{"formula": "W2O2I7Br", "sg": "P1", "xc": "DFT-HSE06", "calculated lowest direct band-gap energy E_dir [eV]": 0.295}
{"formula": "Cu2RbCs3P2", "sg": "Pm", "case": "(100) in-plane biaxial strain of -2.4%", "xc": "DFT-HSE06", "calculated lowest direct band-gap energy E_dir [eV]": 1.689}